GGA-PBEsol gives the band of the umbrella of GeH3 bonded to Ge (one mode per cell) at the reacting site after the step Ge2H6(g) → Ge2H5* + H* (at the two atoms of one dimer (bare Si and bare Ge)) on otherwise H-covered Si(001)-2×1 (2.4 nm² cell) (remark: the product may have lower forms) a harmonic wavenumber of 745 cm-1.
r²SCAN predicts that As on Ga's site next to B on Ga's site in zinc-blende GaAs (F-43m) (charge +1, Cs symmetry, local vibrational mode: the 2nd highest of 3) has a harmonic wavenumber of 497 cm-1, a harmonic wavenumber (64-site cell, one k-point) of 488 cm-1 and a harmonic wavenumber (¹⁰B in place of ¹¹B at the defect's B) of 519 cm-1.
rev-vdW-DF2 gives the band of the Si-C stretch of CH2 bonded to C and Si (mixed with the skeletal bend at Si bonded to C, two Cl and O; symmetric Si-O stretch of O bonded to two Si; one mode per cell) at the reacting site after the step O-H* + Si(nPr)Cl3 → O-Si(nPr)Cl2* + HCl on amorphous SiO2 with a surface OH density of 4.1 nm⁻² (cell area 1.5 nm²) (remark: such values missed their lab check in r2SCAN+rVV10; one small patch, and a learned potential made the glass; the product may have lower forms) a harmonic wavenumber of 764 cm-1.
HSE06 at r2SCAN's lattice gives the complex formed by an As-site vacancy and a Be-for-Al substitution in zinc-blende aluminum arsenide (F-43m, cubic) (charge 0, C3v symmetry, local vibrational mode: the highest of 2, 2-fold degenerate) a harmonic wavenumber (64-site cell, one k-point) of 569 cm-1.
r2SCAN+rVV10 predicts that the band of the torsion of CH3 bonded to N (mixed with the symmetric Ru-N stretch of N bonded to two C and two Ru; motion of the slab's own bonds; one mode per cell) at the reacting site after the step SiMe3(NMe2) → SiMe3* + NMe2* on Ru(0001) covered by a quarter monolayer of hcp-hollow O in a (2×2) structure (cell area 1.0 nm²) (remark: such values missed their lab check in r2SCAN+rVV10; the product may have lower forms) has a harmonic wavenumber of 350 cm-1 and a harmonic wavenumber with D in place of H of 316 cm-1.
RPBE at r2SCAN's lattice gives the complex formed by a native N interstitial and a P-for-N substitution in α-gallium nitride (charge +1, C1 symmetry, local vibrational mode: the highest of 6 found about its light atoms) a harmonic wavenumber of 781 cm-1.
r2SCAN+rVV10 gives the band of the skeletal bend at C bonded to Mo and O (mixed with the skeletal bend at Mo bonded to five C and N; one mode per cell) at the reacting site after the step Mo(CO)6 → Mo(CO)5* + CO on β-Si3N4(0001) surface terminated with 6.0 NH2 and 6.0 NH per nm² (cell area 1.5 nm²) (remark: such values missed their lab check in r2SCAN+rVV10; the product may have lower forms) a harmonic wavenumber of 489 cm-1 and a harmonic wavenumber with D in place of H of 489 cm-1.
rev-vdW-DF2 predicts that the band of the bend of OH bonded to two Zn (one mode per cell) at the reacting site after the step O-H* + O-MoO2Cl* → (O)2MoO2* + HCl (earlier: MoO2Cl2 binds at O-H and loses Cl as HCl) on amorphous InGaZnO4 with a surface OH density of 6.9 nm⁻² (cell area 1.2 nm²) (remark: such values missed their lab check in r2SCAN+rVV10; one small patch, and a learned potential made the glass; the product may have lower forms) has a harmonic wavenumber of 764 cm-1.
PBEsol at r2SCAN's lattice predicts that B on Si's site next to C on Si's site in 3C-SiC (F-43m) (3C polytype, charge 0, Cs symmetry, local vibrational mode: the 2nd highest of 6, mostly of atoms other than the defect's C and B, in a phonon gap) (remark: its lab check passed, but had no case like this) has a harmonic wavenumber of 702 cm-1.
rev-vdW-DF2 gives the band of the Si-H stretch of SiH bonded to four Mo (one mode per cell) at the reacting site after the step SiH3* → SiH2* + H* (earlier: SiH4 dissociates at its bond to H) on clean Mo(110) (cell area 1.1 nm²) (remark: such values missed their lab check in r2SCAN+rVV10; the product may have lower forms) a harmonic wavenumber of 2111 cm-1.
r2SCAN+rVV10 predicts that the band of the Zr-O stretch of O bonded to Hf and Zr (mixed with the antisymmetric Zr-O stretch of O bonded to Hf and three Zr; one mode per cell) at the reacting site before the step O-HfCl3* + H2O → O-HfCl2(OH)* + HCl (earlier: HfCl4 binds at O-H and loses Cl as HCl) on hydroxylated monoclinic ZrO2(-111) slab carrying 4.5 bridging OH groups per square nanometer (cell area 1.3 nm²) (remark: such values missed their lab check in r2SCAN+rVV10; less sure, as it couples to atoms that were held) has a harmonic wavenumber of 591 cm-1 and a harmonic wavenumber with D in place of H of 591 cm-1.
GGA-PBEsol predicts that the band of the O-H stretch of OH bonded to two Al (2 modes per cell) at the reacting site after the step O-H* + O-SiMe2(NMe2)* → (O)2SiMe2* + HNMe2 (earlier: SiMe2(NMe2)2 binds at O-H and loses NMe2 as HNMe2) on hydroxyl-terminated α-Al2O3(0001) (15.3 μ-OH/nm²) (cell area 1.4 nm²) (remark: such values missed their lab check in r2SCAN+rVV10; the product may have lower forms) has a harmonic wavenumber (intensity-weighted mean) of 3757 cm-1.
GGA-PBEsol gives the band of the antisymmetric Hf-N stretch of N bonded to two C and Hf (mixed with the rock of CH3 bonded to N; symmetric N-C stretch of CH3 bonded to N; 2 modes per cell) at the reacting site after the step O-H* + Hf(NMe2)4 → O-Hf(NMe2)3* + HNMe2 on Si0.5Ge0.5(100) with every dimer's Si capped by OH and its Ge by H, the OH groups on alternate sides of the row (cell area 1.2 nm²) (remark: one random arrangement of the alloy; the product may have lower forms) a harmonic wavenumber (intensity-weighted mean) of 526 cm-1.
rev-vdW-DF2 gives the band of the N-H stretch of NH bonded to three Al (one mode per cell) at the reacting site before the step N-H* + N-Hf(NH2)3* → (N)2Hf(NH2)2* + NH3 (earlier: HfCl4 binds at N-H and loses Cl as HCl, then NH3 replaces the grafted group's Cl with NH2, releasing HCl (three times)) on (NH2 + H)/AlN(10-10) at full coverage (one NH2 atop each surface Al, one H atop each surface N) (cell area 0.9 nm²) a harmonic wavenumber of 3312 cm-1.
rev-vdW-DF2 predicts that the band of the Hf-O stretch of OH bonded to Hf (mixed with the motion of the slab's own bonds; torsion of OH bonded to Hf; one mode per cell) at the reacting site before the step O-H* + ZrCl4 → O-ZrCl3* + HCl on hydroxylated (-111) surface of monoclinic HfO2 with 2.3 terminal OH/nm² and 2.3 bridging OH/nm² (cell area 1.3 nm²) (remark: such values missed their lab check in r2SCAN+rVV10; less sure, as it couples to atoms that were held) has a harmonic wavenumber of 527 cm-1.
rev-vdW-DF2 gives the band of the scissor of SH2 bonded to Zn (3 modes per cell) at the reacting site after the step S-H* + MoO2Cl2 → S-MoO2Cl* + HCl on mixed adlayer of H2S, SH and H on sphalerite-structure ZnS(110), formed by adsorbing one molecule per top-layer Zn and dissociating a third of the molecules (cell area 1.2 nm²) (remark: the product may have lower forms) a harmonic wavenumber (intensity-weighted mean) of 1122 cm-1.
rev-vdW-DF2 gives the band of the bend of CH bonded to two C and Rh (mixed with the in-plane vibration of H bonded to three Rh; the 6th highest in wavenumber of 6 such; 5 modes per cell) at the reacting site before the step C5H5* + H* → CpH (earlier: CpH dissociates at a bond to H) on clean Rh(111) (cell area 1.0 nm²) (remark: such values missed their lab check in r2SCAN+rVV10) a harmonic wavenumber (intensity-weighted mean) of 769 cm-1.
RPBE at r2SCAN's lattice predicts that the complex formed by a Sn-for-In substitution and a P-on-In antisite defect in zinc-blende indium phosphide (charge +1, Cs symmetry, local vibrational mode: the highest of 11) has a harmonic wavenumber (64-site cell, one k-point) of 402 cm-1.
PBEsol at r2SCAN's lattice gives the complex formed by an interstitial H atom and a F-for-O substitution in zircon (ZrSiO4) (charge 0, C1 symmetry, local vibrational mode: the 2nd highest of 4, a bend or wag of H across its bond to Si) a harmonic wavenumber of 1293 cm-1.
r²SCAN gives a N-for-S substitution in 2H-tungsten disulfide (P63/mmc, hexagonal) (2H polytype, at the measured lattice, charge -1, C3v symmetry, local vibrational mode: the 3rd highest of 3, mostly of atoms other than the defect's N, in a phonon gap) (remark: its lab check passed, but had no case like this) a harmonic wavenumber of 203 cm-1.
HSE06 at r2SCAN's lattice gives the complex formed by a native O interstitial and a Si-for-Y substitution in C-type yttrium oxide (charge -1, C1 symmetry, local vibrational mode: the 2nd highest of 5 found about its light atoms) (remark: its lab check passed, but had no case like this) a harmonic wavenumber of 896 cm-1.
rev-vdW-DF2 predicts that the band of the bend of OH bonded to Ge (the higher in wavenumber of 2 such; one mode per cell) at the reacting site after the step O-H* + Hf(NEtMe)4 → O-Hf(NEtMe)3* + HNEtMe on Ge(100)-(2×1) with 0.5 ML OH and 0.5 ML H (one of each on every dimer, OH all on one side of the row) (cell area 1.3 nm²) (remark: the product may have lower forms) has a harmonic wavenumber of 1060 cm-1.
rev-vdW-DF2 gives the band of the torsion of CH3 bonded to N (4 modes per cell) at the reacting site after the step Hf(NMe2)4 → Hf(NMe2)3* + NMe2* on bare Ir(111) (1.0 nm² cell) (remark: such values missed their lab check in r2SCAN+rVV10; the product may have lower forms) a harmonic wavenumber (intensity-weighted mean) of 306 cm-1.